TiHg, (101) film, about 14 Å thick, with Pd for the outermost Hg | HSE06 | theoretical band-gap energy: 0.00 eV
Ba2MgAu6Al in R-3m, (11-20) surface plane, film 10.3 angstroms in thickness | EV93 | WF: 3.40 eV
Nb2Sn3S6Se4 in Cm | rev-vdW-DF2 (remark: doubtful: it includes the strain energy of another functional's geometry) | E_form: -0.63 eV/atom
SrPdAu4 in P-6m2, neutral palladium antisite on the gold site (Pd(Au)) (8-fold site), relative to the pure elements, supercell of 36 atoms | r²SCAN | defect formation enthalpy ΔH_f: -0.18 eV
Pb2Sn2S3Te in P-1, (100) surface plane, film 20.7 angstroms in thickness | HSE06 (remark: doubtful: the cells may differ in a second way, such as a distortion that only some of them made, so their differences needn't come from the stated change) | conduction band minimum below the vacuum level: 4.17 eV
YAuSi in P-6m2, neutral silicon vacancy (V(Si)), relative to the pure elements, supercell of 36 atoms | r²SCAN | defect formation enthalpy ΔH_f: 1.95 eV
TaCrGe, slab model of the (10-10) surface, approximately 12 Å thick, indexed in the ordered unit cell, with Nb on the outermost Ta sites | GGA-PBEsol | DOS within ~0.2 eV of E_F: 0.617 states/eV per atom | spin polarization P close to the Fermi level: -15.98 % | highest spin moment of any atom: 2.088 μB
iridium monoboride, slab model of the (11-20) surface, thickness ≈ 14 Å | vdW-DF2 | DOS within ~0.2 eV of E_F: 0.441 states/eV per atom
Al2BiSbO8 in Cmmm | TASK | effective mass of electrons: 0.29 m₀
Pd9AuSn2 in P4/mmm, neutral palladium vacancy (V(Pd)) (site 1 of 4), relative to the pure elements, supercell of 24 atoms | HSE06 (remark: doubtful: it includes the strain energy of another functional's geometry) | defect formation enthalpy ΔH_f: 1.24 eV
Mg3RhCu2 in P4/mmm, (110) surface, 8.9 Å film | HSE06 (remark: doubtful: it includes the strain energy of another functional's geometry) | surface formation energy: 1.30 J m⁻²
Cu11Al in P-62m, (10-10) surface plane, film 7.6 angstroms in thickness | r²SCAN | mean nearest-neighbour distance: 2.456 Å | height difference between the highest and lowest nuclei in the film: 6.202 Å | closest atom–atom distance: 2.439 Å
Au4In3Sb in Pmm2 | GGA-PBEsol | cell volume per atom: 20.9 Å3/atom
PbO2 in Pnma, Hf substituting for Pb, 1 in 8 | GGA-PBEsol | ΔE_sub: -7.68 eV
Y2CoNiB2N2 in P-4m2, neutral Ni vacancy, 32-atom cell | LDA | DOS within ~0.4 eV of E_F: 0.329 states/eV per atom
LiAuC2 in P-6m2 | r²SCAN (remark: doubtful: two programs disagree under PBEsol) | E_form: 0.13 eV/atom
δ-Pd2Al3 in P-3m1, (11-20) surface, 8.4 Å film | r2SCAN+D3(BJ) | surface formation energy: 1.80 J m⁻²
cubic potassium tantalate, iridium atom occupying a tantalum lattice site (Ir(Ta)), substitution level 1/7 | optB88-vdW | theoretical maximum gap around the Fermi energy: 1.843 eV | theoretical E_LUMO − E_HOMO: 0.000 eV; vs observed: KTaO3 (Pm-3m): band gap = 3.5 eV (n-type)
Ta3Cr8Ga in P3m1, iron atom occupying a chromium lattice site (Fe(Cr)) (site 2 of 4), substitution level 1/24 | HSE06 | DOS within ~0.4 eV of E_F: 0.461 states/eV per atom
L21 NbRu2Al, antimony atom occupying a ruthenium lattice site (Sb(Ru)), substitution level 1/16 | GGA-PBEsol | DOS within ~0.4 eV of E_F: 0.451 states/eV per atom
Pd3AuSb8 in R-3, lead atom occupying an antimony lattice site (Pb(Sb)) (next to 1 Au, 2 Pd and 1 Sb), substitution level 1/16 | r2SCAN+rVV10+SOC | DOS within ~0.4 eV of E_F: 0.331 states/eV per atom
SiTe in Cmc21, sheet, 3 layers | HISS+SOC | conduction band minimum below the vacuum level: 3.73 eV
YScAuAg in P4mm, (110) surface plane, film 9.7 angstroms in thickness | TM | DOS within ~0.2 eV of E_F: 0.924 states/eV per atom
PtCuAl4 in C2/m, (100) surface plane, film 6.7 angstroms in thickness | r²SCAN | mean nearest-neighbour distance: 2.453 Å | height difference between the highest and lowest nuclei in the film: 4.543 Å | closest atom–atom distance: 2.421 Å